Calculated properties

Task: estimate the r²SCAN result for the (103) tetragonal FeCo$_{2}$ surface (space group I4/mmm).
Answer: work function Φ 4.8 eV